Computed values

compound & symmetry & case & method & remark & surface energy [J/m2] \\
\hline
BiGaO3(11-20) & R3c & 8.3 Å slab & PBEsol+D3 & doubtful: it includes the strain energy of another functional's geometry & 1.46 \\